Simulation summary

Sr2MnO3 [#71], under uniaxial strain of +1% in the [010] direction, other dimensions fixed by rigid-ion Morse (force field) (remark: doubtful: it relaxed to a cell whose proportions differ from the given one's by over 8%) -> softest optical mode frequency at q = 0 (negative if unstable) -33.87 cm-1
Al2Se2Te [#109], uniaxially strained by -1.5% along [100] by DFT (PBEsol) -> softest optical mode frequency at q = 0 (negative if unstable) 44.81 cm-1, ⟨ε∞⟩ 6.341, orientationally averaged refractive index in the long-wavelength limit 2.518
Sc2IrPd [#123] by HISS -> softest optical mode frequency at q = 0 (negative if unstable) 95.30 cm-1
Na2TlInI4 [#10] by r2SCAN meta-GGA -> softest optical mode frequency at q = 0 (negative if unstable) 25.73 cm-1, ⟨ε∞⟩ 4.290, orientationally averaged refractive index in the long-wavelength limit 2.071
CaCdAl8O14 [C2] by r2SCAN meta-GGA -> softest optical mode frequency at q = 0 (negative if unstable) 102.1 cm-1, ⟨ε∞⟩ 2.777, orientationally averaged refractive index in the long-wavelength limit 1.666
ordered AlAs0.75Sb0.25 [#156], fixed Ga4As3Sb cell by DFT (PBEsol) -> softest optical mode frequency at q = 0 (negative if unstable) 43.60 cm-1
InGa2N3 [Imm2] by r2SCAN meta-GGA -> softest optical mode frequency at q = 0 (negative if unstable) 129.5 cm-1, Tr(κL)/3 at room temperature 81.05 W/m-K, average lattice thermal conductivity of the isotopically pure crystal at room temperature 89.37 W/m-K
YPd [#63], uniaxially strained by +1.2% along [010] by DFT (PBEsol) -> softest optical mode frequency at q = 0 (negative if unstable) 93.12 cm-1
Sb3AlNAs3 [#8] by r2SCAN meta-GGA (remark: doubtful: it relaxed to a cell whose proportions differ from the given one's by over 8%) -> softest optical mode frequency at q = 0 (negative if unstable) 28.87 cm-1
FeB-type MnB [Pnma] by SevenNet-0 (machine-learned potential) -> softest optical mode frequency at q = 0 (negative if unstable) 161.1 cm-1
AcZn2PN4 [I-42m], +0.75% biaxial strain in the (100) plane by r2SCAN meta-GGA -> softest optical mode frequency at q = 0 (negative if unstable) 144.0 cm-1, ⟨ε∞⟩ 6.121, orientationally averaged refractive index in the long-wavelength limit 2.474
MgTa2S6 [#12] by r2SCAN meta-GGA -> softest optical mode frequency at q = 0 (negative if unstable) 36.34 cm-1, ⟨ε∞⟩ 5.982, orientationally averaged refractive index in the long-wavelength limit 2.446
Ga2AlTe3 [#12], uniaxially strained by -2.4% along [010] by r2SCAN+D3(BJ) -> softest optical mode frequency at q = 0 (negative if unstable) 42.71 cm-1
InAl2BN4 [#111], at 5 GPa by DFT (PBEsol) -> softest optical mode frequency at q = 0 (negative if unstable) 207.2 cm-1, Tr(κL)/3 at room temperature 58.35 W/m-K, 300 K lattice thermal conductivity (LTC) transverse to the c axis 61.41 W/m-K, lattice thermal conductivity in the c direction at room temperature 52.22 W/m-K, average lattice thermal conductivity of the isotopically pure crystal at room temperature 58.95 W/m-K
La3AlS [#221] by DFT-LDA -> softest optical mode frequency at q = 0 (negative if unstable) 36.57 cm-1
In5GaS8 [I-4], -2% uniaxial strain along [110] by DFT (PBEsol) -> softest optical mode frequency at q = 0 (negative if unstable) 32.31 cm-1